First-principles data

crystal & symmetry & functional & direct absorption onset at α = 1 μm⁻¹ [eV] & calculated absorption edge offset above E$_{g}$ [eV] & direct absorption onset at α = 10 μm⁻¹ [eV] & theoretical maximum power conversion efficiency of a 0.5 μm thick solar cell from direct absorption [%] \\
\hline
FeI$_{2}$ (iron diiodide) & C2/m & r²SCAN+U+rVV10 shifted to the HSE06 gap & 3.30 & 0.38 & 3.52 & 2.3 \\